rhombohedral Cu2Mn3VO8 (space group R-3m) was studied in DFT (PBEsol), where its volume equals 9.8 Å³ per atom.